r2SCAN predicts that InRhCoNb (space group #216) has an interband threshold energy E_ib of 0.66 eV, a solar energy absorption of an opaque layer of 45 %, a T_vis of a 10 nm film of 13 % and a mean imaginary part of the interband dielectric function from 800 to 2500 nm of 16. r2SCAN gives NbCuSe₂ (space group #186) a ⟨q_Bader⟩(Cu) of 0.43 e, a ⟨q_Bader⟩(Nb) of 1.33 e and a ⟨q_Bader⟩(Se) of -0.88 e. r2SCAN predicts that 6H-perovskite Ru₂YbBa₃O₉ has a distance between the nearest ruthenium and oxygen atoms of 1.93 angstrom, a distance between the nearest ytterbium and oxygen atoms of 2.18 angstrom and a distance between the nearest barium and oxygen atoms of 2.86 angstrom. r2SCAN+rVV10 predicts that CsRbCa2As2 (space group P4mm) has a hole effective mass in the ab plane of 3.2 m_0 and a hole eff. mass (c direction) of 0.60 m_0. r2SCAN gives Ni₇Co (space group #187) a shear modulus of elasticity of 79.9 GPa, an elastic modulus of 214 GPa, a Poisson ratio of 0.34, a density of 9.24 g cm⁻³, a bulk modulus −V(∂P/∂V) of 219 GPa and an elastic anisotropy index Aᵁ of 0.37. r2SCAN+SOC gives IrFr₃F₆ (space group #12) a depth of the split-off band below the valence-band maximum of 0.75 eV, a spin splitting ΔE_VB of 0.00 meV, a spin-splitting parameter α of the valence band of 0.00 eV Å, a spin splitting of the conduction band of 0.00 meV and a linear spin-splitting coefficient of the conduction band of 0.00 eV Å. HSE06 predicts that LiCmW₂O₈ (space group #2) has a calculated smallest valence-to-conduction band separation at the same k-point of 4.75 eV and a calculated band-gap energy (incl. SOC) of 4.03 eV. r2SCAN gives V2Co2Au (space group P4/mbm) an interband ε_2 at 0.5 eV of 70, an interband ε_2 at 0.75 eV of 49, an interband ε_2 at 1 eV of 39, an interband ε_2 at 1.25 eV of 37, an interband ε_2 at 1.5 eV of 34 and an interband ε_2 at 2 eV of 32.